At the r2SCAN+U level, monoclinic Li₂CrCl₄ (C2/c) shows a hole effective mass m_h* at 4° from the (001) normal of 4.5 m₀, a hole effective mass along the b axis of 13 m₀ and a valence-band hole effective mass at an angle of 4° to a of 14 m₀.
At the DFT (r2SCAN) level, monoclinic Mg₂Cu₃Ga₂ (C2/m) shows a g(E_F) of 0.23 per eV per atom.
According to r2SCAN+rVV10, NaPb2GaBr6 (R3) has an electron effective mass of 1.10 m₀.
According to DFT (r2SCAN), monoclinic Hf₄Cu₂In₅ (P2/m) has a net spin moment μ_S from a spin-orbit calculation of 0.72 μB per formula unit.